Calculations on Au on Si's site next to interstitial Na in diamond cubic Si (Fd-3m) (charge +1, spin 1/2, about Cs symmetry, nucleus: Au with 4 Si at 2.42 to 2.49 Å and 1 Na at 2.68 Å, part of the defect, 2.42 Å from the atom with the most spin) with PBEsol on HSE06 geometries (remark: transition-metal guests' couplings missed their lab check; the ground state is unsure) yield a ¹⁹⁷Au isotropic hyperfine coupling constant of -12.2 MHz and a gold-197 anisotropic hf parameter b (A∥ = a + 2b) of 13.3 MHz.